Simulation summary

Q: What does HSE06 on r²SCAN+rVV10 geometries give for ZrO2 (polar orthorhombic Pca2₁) doped with Mg on 6.25% of the cation sublattice and charge-balanced by vacancies on 3.12% of O sites ((111) film at 0% biaxial strain, one quasi-random Zr30Mg2O62 cell, uniform polarization reversal with oxygen crossing the cation planes, through Pbcm) (remark: not checked against measurements)?
A: The switching barrier is 178.0 meV per formula unit.

Q: What does r2SCAN give for wz-AlN with Y on 8.33% of all cation sites, added plane by plane to adjacent (0001) layers (stress-free, Al44Y4N48 cell, uniform polarization reversal through the layered hexagonal structure) (remark: not checked against measurements)?
A: The switching barrier is 234.1 meV per formula unit and the energy of the reversed state relative to the start, with the dopants left in place is 0.0 meV per formula unit.

Task: estimate the r2SCAN result for ZrO2 (polar orthorhombic, No. 29) doped with Sc and V on 9.38% and 9.38% of the cation sites respectively (stress-free, one quasi-random Zr26Sc3V3O64 cell, lowest unconstrained path found for polarization reversal in 32 formula units) (remark: not checked against measurements).
Answer: switching barrier 5.9 meV per formula unit

Q: What does HSE06 on r²SCAN+rVV10 geometries give for Hf0.75Zr0.25O2 (polar orthorhombic Pca2₁) doped with Ba on 3.12% of the cation sublattice and charge-balanced by vacancies on 1.56% of O sites (stress-free, one quasi-random Hf23Zr8BaO63 cell, uniform polarization reversal with oxygen crossing the cation planes, through Pbcm) (remark: not checked against measurements)?
A: The switching barrier is 177.1 meV per formula unit.

Q: What does r²SCAN+rVV10 give for Pca2₁ Hf0.5Zr0.5O2 with 12.5% Ti on the cation sites ((111) film at -2% biaxial strain, one quasi-random Hf14Zr14Ti4O64 cell, uniform polarization reversal with the polar and spacer layers swapping roles) (remark: not checked against measurements)?
A: The switching barrier is 45.4 meV per formula unit, the energy of the reversed state relative to the start, with the dopants left in place is -0.6 meV per formula unit, the spontaneous polarization (half the charge switched along c) is 59.5 μC/cm² and the spontaneous polarization (normal to the film) is 35.5 μC/cm².

Task: estimate the r²SCAN+rVV10 result for wurtzite Al0.75Sc0.25N:Hf with 6.25% cation-site substitution and 2.08% of cation sites vacant for charge compensation ((0001) film at +1% biaxial strain, one quasi-random Al32Sc12Hf3N48 cell, uniform polarization reversal through the layered hexagonal structure) (remark: not checked against measurements).
Answer: switching barrier 146.3 meV per formula unit, energy of the reversed state relative to the start, with the dopants left in place 9.0 meV per formula unit and spontaneous polarization (half the charge switched along c) 94.7 μC/cm²